First-principles data

Formula	System	Theory	Remark	Gibbs free energy of activation ΔG‡ at 25 °C for the greatest climb from the reactants or any previously reached minimum [kJ/mol]	Common logarithm of the transition-state theory (TST) rate per bond per second with 1 molar pre-associated etchant at 25 °C
aqueous oxidation of the Si-C bond of Si(OH)3-CH2SiH3 (a cluster model of SiC or SiCO) by H2SO5	+3 explicit H2O, [preassociated etchant] = 1 M, stepwise oxidation	ωB97M-V/SMD//B3LYP-D4	this method missed its lab check; probably too high, as this functional overestimates saddles with a long O-O bond	148.5	-13.2